Calculated properties

Q: What does PBEsol on HSE06 geometries give for a defect pair of C on the O site and C on the O site (C$_{\mathrm{O}}$–C$_{\mathrm{O}}$) in baddeleyite-type hafnium dioxide (charge -1, spin 1/2, on the O site with 4 Hf at a mean 2.20 Å and the O site with 3 Hf at a mean 2.08 Å, about C1 symmetry, nucleus: Hf with 6 O at 2.07 to 2.27 Å and 1 C at 2.35 Å, 3.7 Å from the atom with the most spin)?
A: The net spin on the atom (in its Voronoi cell) is 0.055 electrons.

Task: estimate the HSE06 ΔSCF on r2SCAN geometries result for a defect pair of In on the Sn site and F on the O site (In$_{\mathrm{Sn}}$–F$_{\mathrm{O}}$) in rutile stannic oxide (charge 0, atom: In with 5 O at 2.09 to 2.14 Å and 1 F at 2.29 Å, part of the defect) (remark: such values missed their lab check, which had only other elements).
Answer: core-level In 3d binding-energy shift (relative to In on Sn's site at charge -1) 0.77 eV

Task: estimate the r2SCAN+rVV10 result for a substrate-free film with 6 layers of cations cut parallel to (100) from a theta-phase Al$_2$O$_3$ crystal (C2/m) (indexed on a 11.8 × 2.9 × 5.6 Å cell, 2×1 cell, with 3 H2O taken up on each face per 33 Å² cell) (remark: not checked against measurements; some molecules are loosely bound and turn easily; sensitive to the arrangement of H).
Answer: magnitude of the difference between its faces' vacuum levels 0.00 eV and change in ionisation energy from the bare film (from the bulk band edge, mean of both faces) -1.55 eV

Task: estimate the harmonic transition-state theory on r2SCAN+rVV10//rev-vdW-DF2 result for the reaction WF6* + SiI3* → WF5* + SiFI3* on Si-terminated tetragonal WSi2(112) (remark: the same calculation in rev-vdW-DF2 missed its lab check on barriers; DFT didn't follow the whole path; further bonds break past the saddle).
Answer: log10 of the forward rate constant in s⁻¹ (200 °C, per site at unit coverages) -0.9, log10 of the forward rate constant in s⁻¹ (300 °C, per site at unit coverages) 1.4, log10 of the forward rate constant in s⁻¹ (400 °C, per site at unit coverages) 3.0 and log10 of the backward rate constant in s⁻¹ (300 °C, per site at unit coverages) 5.3

Task: estimate the RPBE on rescaled r2SCAN geometries result for the bound vacancy–oxygen pair in molybdenum (Im$\bar{3}$m) (remark: not checked against measurements).
Answer: log10 of the vacancies per host atom needed to trap half of the O (100 °C) -34.3, log10 of the vacancies per host atom needed to trap half of the O (400 °C) -18.7 and log10 of the vacancies per host atom needed to trap half of the O (800 °C) -11.4

Task: estimate the PBEsol (partly with r2SCAN force constants) + T-matrix and Boltzmann transport result for a Cr substitutional (Cr$_{\mathrm{C}}$) in carbon (Fd$\bar{3}$m) (neutral, 2 unpaired electrons, 1e20 defects/cm³) (remark: the same calculation in r2SCAN missed its lab check; leaves out scattering by the defect's spin or reorientation; from a small supercell, whose images affect the defect strongly).
Answer: mean phonon-defect scattering rate from the mass change alone (4 THz) 0.62 ns⁻¹, mean phonon-defect scattering rate from the mass change alone (6 THz) 4.5 ns⁻¹, mean phonon-defect scattering rate from the mass change alone (8 THz) 27 ns⁻¹, mean phonon-defect scattering rate from the mass change alone (12 THz) 330 ns⁻¹, mean phonon-defect scattering rate from the mass change alone (16 THz) 88 ns⁻¹ and mean phonon-defect scattering rate from the mass change alone (24 THz) 75 ns⁻¹

Q: What does PBEsol + Landauer transport give for interstitial O at the Σ5 (210)[001] symmetric tilt grain boundary in CsCl-type RuAl (0.84 solute atoms per nm²) (remark: the same calculation in r2SCAN missed its lab check on pure metals' clean boundaries; may not be converged)?
A: The specific resistance added to the clean boundary's is -0.030 fΩ m², the specific resistance is 1.67 fΩ m², the mean electron reflection probability is 69.1 % and the Landauer conductance per area is 0.4133 ×10¹⁵ S/m².

Task: estimate the DD-RSH-CAM result for Sn on Ge's site in alpha-quartz GeO2 (P3121).
Answer: lowest stable charge 0.00 e

Task: estimate the ωB97X-D3(BJ) result for gaseous RuI⁺ (quintet, cation of: ruthenium monoiodide).
Answer: zero-point energy 0.018 eV and harmonic wavenumber 288 cm-1

Q: What does ωB97M-V//ωB97X-D3(BJ) give for gaseous MnOCl2 (name: dichlorooxomanganese) (remark: spin-contaminated)?
A: The Mn 3d share of the extra electron's orbital in the relaxed anion is 37 %, the O 2p share of the extra electron's orbital in the relaxed anion is 35 %, the Cl 3p share of the extra electron's orbital in the relaxed anion is 23 % and the root-mean-square radius of the extra electron's orbital in the relaxed anion is 1.8 Å.

Q: What does scalar-relativistic LDA give for an isolated pair of neutral W and Pb atoms (lowest electronic state found, relative to the separate atoms) (remark: not checked against measurements)?
A: The interaction energy (0.45 Å apart) is 7952.3 eV, the interaction energy (0.5 Å apart) is 5524.8 eV, the interaction energy (0.6 Å apart) is 2846.7 eV, the interaction energy (0.7 Å apart) is 1582.7 eV, the interaction energy (0.8 Å apart) is 919.6 eV and the interaction energy (0.9 Å apart) is 553.7 eV.

Task: estimate the r2SCAN with HSE06 band edges result for interstitial H in rutile MgF2 (P42/mnm) (remark: a further charge may be stable).
Answer: highest stable charge 1 e and lowest stable charge -1 e

Q: What does transition-state theory on ωB97M(2)//PBE0-D3(BJ) give for the gas-phase reaction Ge(OEt)4 + H2S → Ge(OEt)3(SH) + EtOH (remark: not checked against measurements; the barrier from the reactants' complex may be much higher)?
A: The log10 of the rate per molecule in s⁻¹ under 100 Pa of the co-reactant (200 °C) is -6.9, the log10 of the rate per molecule in s⁻¹ under 100 Pa of the co-reactant (300 °C) is -5.3 and the log10 of the rate per molecule in s⁻¹ under 100 Pa of the co-reactant (400 °C) is -4.2.

Task: estimate the transition-state theory on r2SCAN+rVV10 result for one H2O molecule in hybrid organosilica glass (SiCOH) with CH$_2$ substituted for one in four bridging oxygens (simulation cell Si$_{32}$C$_{16}$O$_{48}$H$_{32}$) (remark: not checked against measurements; the glass is a bond-switching model; uncertain by an order of magnitude or more; a real film may be far more permeable).
Answer: log10 of the permeability in mol/(m s Pa) (dilute gas, 200 °C, median over 5 cells) -15.6 and log10 of the permeability in mol/(m s Pa) (dilute gas, 400 °C, median over 5 cells) -15.3

Q: What does LAK + Boltzmann transport with a constant relaxation time give for diplatinum silicide (I4/mmm) (r2SCAN structure) (remark: the same calculation in r2SCAN missed its lab check on Hall coefficients for a constant mean free path; the mean Hall coefficient's sign depends on the scattering that is assumed; so anisotropic that a polycrystal's value can lie far from the mean)?
A: The ordinary weak-field Hall coefficient at 295 K (negative if electron-like) (field along a) is -0.753 ×10⁻¹⁰ m³/C, the ordinary weak-field Hall coefficient at 295 K (negative if electron-like) (field along c) is 0.572 ×10⁻¹⁰ m³/C and the ordinary weak-field Hall coefficient at 295 K (negative if electron-like) (averaged over directions) is -0.311 ×10⁻¹⁰ m³/C.

Q: What does B3LYP-D4/C-PCM give for the first transition state in the aqueous cleavage of the Si-O bond of Si(OH)2-O in the ring Si(OH)2O(Si(OH)2O)3 (a cluster model of SiO2) by water (3 further explicit waters, in pure water, associative path; at this point: Si-O forms)?
A: The Si-O distance (bond to the leaving group) is 1.683 Å, the magnitude of the imaginary frequency is 135 cm-1, the Si-O distance (forming bond) is 2.304 Å and the angle between the forming bond and the bond to the leaving group is 176 degrees.